Calculated properties

formula; space group; case; method; remark; CBM depth below vacuum [eV]
SnGeSSe; Pm, No. 6; two-dimensional (2D) nanosheet, 1-layer slab; hybrid DFT (HSE06); doubtful; 2.9
6R-PbI2; -; two-dimensional (2D) nanosheet, layer count 4; r2SCAN+D3(BJ); -; 3.7